Calculated properties

With HSE06-D3(BJ)//r2SCAN+rVV10 with a ωB97M-V cluster correction, we obtain for the etch step (*Si)2(*SiF)SiF + CF3(g) → (*Si)(*SiF)SiF(CF3) + *Si• (CF3• breaking the Si-Si back bond) on Si(100)-(2×1):F with one F per dimer atom (cell area 1.18 nm²) (remark: r2SCAN+rVV10 missed its lab check on barriers; a lower path may exist; for an etchant aimed at that atom, though a free one may go elsewhere; semilocal DFT tends to lower or remove radicals' barriers) an energy barrier from the adsorbed reactants to the transition state of 0.60 eV, a ΔETS vs. isolated reactants of 0.41 eV, a reverse barrier of 1.02 eV and an overall Ea (max. rise from any state to a later state) of 0.60 eV.

Calculations on the reaction O-H* + O-WCl5* → (O)2WCl4* + HCl (later ligand exchange; following O-H* + WCl6 → O-WCl5* + HCl; the grafted W is bonded to one O of the surface) on a-SiO2 with 4.1 OH/nm² (1.45 nm² supercell) with HSE06-D3(BJ)//r2SCAN+rVV10 (remark: r2SCAN+rVV10 missed its lab check on barriers; may be largely strain; one patch of a glass that a learned potential made) yield an activation energy barrier (Ea) of 1.94 eV and a ΔE‡_rev (adsorbed products) of 1.41 eV.

Calculations on the etch step F2(g) → 2 F (together on a further Ge), with the surface's Ge-Ge parted (the first reaction of F2 near the Ge-Ge dimer bond of (*Ge)2(*GeH)GeF) on Ge(100)-(2×1):H with one H per dimer atom (cell area 1.28 nm²) with r2SCAN+rVV10 (remark: this method missed its lab check on barriers; another bond may react more easily; no saddle was found) yield a forward barrier from the starting geometry of the path of 0.00 eV.

Calculations on the etch step (*N)2(*NH)Si(CH3) + HF(g) + H2O(g) → (*N)2SiF(CH3)···*NH2 + H2O(g) (HF adding across the Si-N back bond (to *NH), with H2O as the proton's relay) on β-Si3N4(0001) with 6.0 NH2 and 6.0 NH per nm² (1.50 nm² cell) with HSE06-D3(BJ)//r2SCAN+rVV10 with a CCSD(T) cluster correction (remark: r2SCAN+rVV10 missed its lab check on barriers; a proton is already shared or passed in the adsorbed state) yield a forward barrier from the starting geometry of the path of 1.36 eV.